Vashishta (force field) gives 27R-SiC (R3m) (-1.6% uniaxial strain along [11-20]) a strain energy per atom of 2.805 meV per atom and a uniaxial stress (tension positive) of -5.474 GPa.

PBE gives As₃In₇PSb₃ (No. 44) ((001) in-plane biaxial strain of -1%) a strain energy per atom of 1.264 meV per atom and a ⟨σ∥⟩ (tension positive) of -0.628 GPa.

SevenNet-l3i5 (machine-learned potential) gives AsBiF₁₂Li₂ (No. 2) (-0.5% uniaxial strain parallel to [001]) a strain energy per atom of 0.028 meV per atom and a uniaxial stress (tension positive) of -0.125 GPa.

PBE predicts that W2MoSi6 (C222) (-1.5% uniaxial strain along [001], other dimensions held) (remark: doubtful: it includes the strain energy of another functional's geometry) has a strain energy per atom of 9.607 meV per atom.